crystal, system, theory, remark, nuclear quadrupole coupling constant C_Q of ¹⁷O [MHz]
a-InGaZnO4 at a low density of 5.53 g/cm³, "O atom (bonded to 3 In and 1 Zn at 2.12 to 2.18 Å), defect-free quenched configuration #6", r2SCAN with semicore states, such values missed their lab check; a learned potential made the glass, 2.54